| formula | case | theory | remark | log10 of the permeability in mol/(m s Pa) (dilute gas, 25 °C, median over 5 cells) | log10 of the permeability in mol/(m s Pa) (dilute gas, 200 °C, median over 5 cells) | log10 of the permeability in mol/(m s Pa) (dilute gas, 400 °C, median over 5 cells) |
|---|---|---|---|---|---|---|
| organosilicate glass (SiCOH) with two methyl groups to three Si (modelled as Si27C18O45H54) | one Ne atom | transition-state theory on rev-vdW-DF2 on r2SCAN+rVV10 geometries | not checked against measurements; the glass is a bond-switching model; uncertain by an order of magnitude or more; a real film may be far more permeable; in some cells a lower path may be missing, or the top is approximate, as no saddle converged | -15.2 | -14.4 | -13.9 |